First-principles data

Q: What does SCAN give for Ca3Hf3Ge2C2 (P-4m2)?
A: The density of states within about 0.2 eV of the Fermi level is 0.475 states/eV per atom.